DFT results

Formula, Symmetry, System, Functional, Remark, Direct multiphonon capture cross-section at 300 K (hole capture at charge +2) [cm²]
α-Al2O3, R-3c, "Te on O's site, net spin 1 μB at charge +3 and 0 μB at charge +2, in a metastable form at charge +3", r2SCAN + one-dimensional multiphonon theory with HSE06 coupling, "one charge is never the lowest (negative U); the repulsion is overstated; depends on where the coupling is taken; such values missed their lab check badly, and real capture can be far faster", 1.4e-20